crystal  symmetry  method  splitting of the top two valence bands [eV]
Rb$_3$La$_2$InO$_6$  C2/m  DFT (r2SCAN)  0.00
C$_{10}$H$_{13}$NO  P1  r2SCAN+rVV10  0.07
LaGaTeO$_6$  P-31c  DFT (r2SCAN)  0.00
C11H17NO5  P21  r2SCAN+rVV10  0.00
KVBr2F4  C2/m  r2SCAN+rVV10  0.27
Li4GaAl3O8  R-3m  DFT (r2SCAN)  0.00
Tl2CuAsO4  P21  DFT (r2SCAN)  0.47
disodium hexachloropalladate  P2$_1$/c  DFT (r2SCAN)  0.00
CsRb3K2Bi2  P3m1  r2SCAN+rVV10  0.00
RuMo2Te4  P1  r2SCAN+rVV10  0.06
BaSr$_2$CaSe$_4$  P2/m  r2SCAN+rVV10  0.00
C11H15Cl2NO6  P-1  r2SCAN+rVV10  0.05
NaPbYCl$_6$  P-31c  r2SCAN+rVV10  0.42
RbCaH2F  P4/mmm  DFT (r2SCAN)  0.00
YSc$_3$O$_6$  P2$_1$/m  DFT (r2SCAN)  0.33
Rb$_2$Sn$_2$(NH$_3$)  P2$_1$/c  r2SCAN+rVV10  0.00
Ga$_4$GeSb$_2$Se  I-42m  r2SCAN+rVV10  0.00
C$_{18}$H$_{12}$Cl$_3$OP  P-1  r2SCAN+rVV10  0.18
Na$_3$PmCl$_6$  R3  r2SCAN+rVV10  0.00
CdGa4As4Se  R3m  DFT (r2SCAN)  0.00
ErPS  Pnma  DFT (r2SCAN)  0.00
C$_{14}$H$_8$Cl$_5$O$_3$PS  P-1  r2SCAN+rVV10  0.00
Y$_2$HgI$_6$  P-31m  r2SCAN+rVV10  1.13
CsScSnCl$_6$  P312  r2SCAN+rVV10  1.47